DFT results

[DFT-LDA] N [Immm], under 1.5 GPa (remark: doubtful: it relaxed to a cell whose proportions differ from the given one's by over 8%): hole mass (harmonic mean over directions) = 3.446 m_e
[r2SCAN+D3(BJ)] C5H5Cl3Ti [P2_1/m], under 1.5 GPa: hole mass (harmonic mean over directions) = 3.940 m_e
[LMBJ] As2SO2 [C2]: hole mass (harmonic mean over directions) = 1.384 m_e
[optB88-vdW] K3WO4F [P-43m] (remark: doubtful): hole mass (harmonic mean over directions) = 6.452 m_e
[r2SCAN+rVV10] SnSSe [P6_3mc]: hole mass (harmonic mean over directions) = 0.695 m_e, shear modulus (Hill average) = 22.22 GPa, Young's modulus (Hill average) = 54.89 GPa, elastic constant C11 = 122.4 GPa, elastic constant C12 = 33.73 GPa
[BLYP+D3] Mg4CdHgS6 [P1] (remark: doubtful): hole mass (harmonic mean over directions) = 0.608 m_e
[r²SCAN] PbSb2O6 [P-31m]: hole mass (harmonic mean over directions) = 0.678 m_e
[DFT-LDA] Pb3GeO5 [P-43m]: hole mass (harmonic mean over directions) = 0.709 m_e
[LAK] C26H10F2N4S2 [P-1], at 2 GPa (remark: doubtful): hole mass (harmonic mean over directions) = 1.478 m_e
[r²SCAN] Cu2HgTiS4 [I-42m], uniaxially strained by +2.25% along [100] (remark: doubtful): hole mass (harmonic mean over directions) = 1.097 m_e
[r2SCAN+D3(BJ)] C10H18 [P21/c] (remark: doubtful): hole mass (harmonic mean over directions) = 2.631 m_e
[r²SCAN] Mg2Zn3Se5 [Imm2]: hole mass (harmonic mean over directions) = 0.389 m_e
[r2SCAN+rVV10] C2H6N4S2 [P2_1/c] (remark: doubtful): hole mass (harmonic mean over directions) = 2.535 m_e
[GGA-PBEsol] Li14P2N6O3 [P-3] (remark: doubtful): hole mass (harmonic mean over directions) = 2.364 m_e
[DFT-LDA] LiGe2P3 [Cc]: hole mass (harmonic mean over directions) = 0.234 m_e, energy relative to the Imm2 order = -7.925 meV/atom
[r²SCAN] AgGaTeS [I2_12_12_1] (remark: doubtful): hole mass (harmonic mean over directions) = 0.586 m_e